Q: What does r²SCAN+rVV10 give for Cs₂SiSb₂ in Ibam?
A: The min ω_opt(Γ) is 38 cm-1 and the highest Γ-point phonon frequency including LO–TO splitting is 362 cm-1.